Calculated properties

Crystal, Space group, Case, Theory, Remark, Result, lab value
Ge5Si, "P3m1, No. 156", -, HSEsol, -, calculated direct band gap 1.018 eV, -
barium metatantalate, "P-31m, No. 162", "biaxially strained by +1.6% in the (0001) plane, cell otherwise fixed", mBJ, -, calculated energy gap 5.46 eV, unstrained BaTa2O6 (orthorhombic): band gap 4.1 eV
Ge3As4, P-43m, -, r²SCAN, doubtful, lattice thermal conductivity (κ_xx + κ_yy + κ_zz)/3 at 300 K 13.22 W/(m K); direction-averaged lattice contribution to the thermal conductivity at 300 K with every element isotopically pure 13.85 W/(m K), -
zinc-blende GeSi, "F-43m, No. 216", shear strain of +1.5% between the [001] and [110] directions, GGA-PBEsol, -, calculated direct band gap 1.542 eV, -
BaMg2S3, "Immm, No. 71", -, PET-OMAD-S (machine-learned potential), -, formation energy from the elements -1.67 eV per atom, -
Ba2Au2Ag2SnGe3, C2, -, GGA-PBEsol, -, formation energy from the elements -0.49 eV per atom, -
Ag2ZnSiSe2S2, Pc, -, SCAN, doubtful: it includes the strain energy of another functional's geometry, energy relative to the composition-weighted average of Ag2ZnSiS4 and Ag2ZnSiSe4 in their Pmn21 forms 2.106 meV/atom, -
Ca2La4NPSn2, "I4/mmm, No. 139", -, r²SCAN, -, formation energy from the elements -1.05 eV per atom, -
CuSe3SrY, "P21/m, No. 11", -, GGA-PBEsol, -, lowest q = 0 optical phonon frequency ν_opt (minus sign if imaginary) 49.44 cm^-1, -
SrSiNb2O8, C2/m, -, GGA-PBEsol, -, calculated direct band gap 4.341 eV, -
MoZr5, "C2/m, No. 12", +2.4% isotropic strain within the (001) plane, r²SCAN, -, cell parameter a 11.37 Å; lattice constant b 3.495 Å; c-axis lattice parameter 7.230 Å; calculated density 6.830 g cm⁻³; mean nearest-neighbour (NN) spacing 2.905 Å; shortest Zr–neighbor distance in the first coordination shell 2.840 Å, -
Sc2Te, "P4/nmm, No. 129", -, HSE03, doubtful: it relaxed to a cell whose proportions differ from the given one's by over 8%, C33 14.82 GPa; C44 23.71 GPa; Hill-averaged Poisson ratio 0.159; polycrystalline longitudinal elastic wave velocity v_l 3.692 km/s; isotropic aggregate V_S 2.351 km/s; Debye temperature from elastic wave velocities 257.8 K, -
CsRbKIrBr6, F-43m, -, GGA-PBEsol, doubtful: the cell and its end members may not have kept one structure, energy relative to the composition-weighted average of Cs2KIrBr6 and Rb2KIrBr6 in their Fm-3m forms 0.200 meV/atom, -
Au6GaSiSr4, "Fmm2, No. 42", -, PET-MAD-S 1.6 (machine-learned potential), -, mean atomic volume 25.3 Å^3/atom, -
Cu4Ir3Pt, "P4/mmm, No. 123", -, HSE, -, density of states within about 0.2 eV of the Fermi energy 0.969 states/eV per atom, -
F6Ni2Sr, "P-31m, No. 162", -, LDA, doubtful, effective mass of electrons 4.95 m₀, -
AuSiSr, "Pmma, No. 51", -, GGA-PBEsol, -, formation energy from the elements -0.61 eV per atom, -
CdPb2Se4Sn, "R3m, No. 160", uniaxial [0001] strain of +0.8%, r²SCAN, -, mean atomic volume 27.3 Å^3/atom, -
Au2NiO2Se2Sr2, "I4/mmm, No. 139", -, PET-OMat-S (machine-learned potential), without LO-TO splitting, maximum zone-center phonon frequency (no LO-TO splitting) 437 cm^-1, -
Cu2Ga2ScY, "P-3m1, No. 164", at 3 GPa, vdW-DF-cx, -, density of states within about 0.2 eV of the Fermi energy 0.512 states/eV per atom, -
CdHfN2, "I41/amd, No. 141", at the lattice parameters of MgHfN2, r²SCAN, without LO-TO splitting, maximum zone-center phonon frequency (no LO-TO splitting) 628 cm^-1, -
MnIr3, Pm-3m, -, GGA-PBEsol, without LO-TO splitting, maximum zone-center phonon frequency (no LO-TO splitting) 193 cm^-1, -
MgPd5As, P4/mmm, -, GGA-PBEsol, -, mean atomic volume 15.4 Å^3/atom, -
BTiZn, "P-3m1, No. 164", -, r2SCAN+rVV10, -, density of states within about 0.2 eV of the Fermi energy 0.320 states/eV per atom, -
AuLuSi, "P63/mmc, No. 194", -, r²SCAN, -, formation energy from the elements -0.82 eV per atom, -
WCo, P4/mmm, -, LDA, -, "density of states within about 0.2 eV of the Fermi energy 0.622 states/eV per atom; mean carrier speed at the Fermi energy 5.172 10⁵ m/s; ħω_p (directional average) 6.623 eV; ħω_p,ab 7.040 eV; c-axis unscreened plasma energy 5.700 eV; direction-averaged ρλ 7.487 10⁻¹⁶ Ω m²", -
SrPdF6, Fm-3m, +1% biaxial strain in the (001) plane, GGA-PBEsol, -, calculated energy gap 2.10 eV, -
Cu2GaY2, "Cmmm, No. 65", -, r2SCAN+rVV10, -, mean atomic volume 19.6 Å^3/atom, -
Co2RhTi, "I4/mmm, No. 139", at 4.5 GPa, TPSS, -, density of states within about 0.2 eV of the Fermi energy 1.120 states/eV per atom; mean carrier speed at the Fermi energy 2.328 10⁵ m/s, -
CuOSc2, "R3m, No. 160", -3% isotropic strain within the (0001) plane, SevenNet-0 (machine-learned potential), -, lowest q = 0 optical phonon frequency ν_opt (minus sign if imaginary) 113.2 cm^-1, -
Cu2S2Te2V, "Cmm2, No. 35", -, PET-MAD-S 1.6 (machine-learned potential), doubtful: it includes the strain energy of another functional's geometry, energy relative to the composition-weighted average of Cu2VS4 and Cu2VTe4 in their P-42m forms -32.61 meV/atom, -
N2S6V, "R3, No. 146", -, LDA, doubtful: this method may have relaxed the cell to another structure than the given one; without LO-TO splitting, maximum zone-center phonon frequency (no LO-TO splitting) 754 cm^-1, -